Computed values

- a-InGaZnO4 (cooling rate 270 K/ps), O atom (bonded to 3 In and 1 Zn at 1.96 to 2.37 Å), no defects, quench #6: r2SCAN with semicore states (remark: such values missed their lab check; a learned potential made the glass) ¹⁷O NMR quadrupolar coupling parameter C_Q 4.06 MHz